Simulation summary

Compound, System, Functional, Remark, Log10 of the uptake rate on TiN(100) over that on SiO2 (350 °C)
clean TiN(100) versus amorphous SiO2 with a surface OH density of 4.1 per nm², "initial uptake of bis(cyclopentadienyl)dihydridomolybdenum after the inhibitor aniline (100 Pa; a layer with a one-molecule gap in each cell wherever it stays), p_precursor = 10 Pa", transition-state theory on r2SCAN+rVV10 (no better than guessing on published processes), "this method missed its lab check on sticking probabilities; first steps on ideal surfaces, not a film's selectivity; one patch of a glass that a learned potential made; the slab has a lower form; this approach missed its lab check on selectivity; uptake on SiO2 may be too high; uptake on TiN(100) is rough", -24.1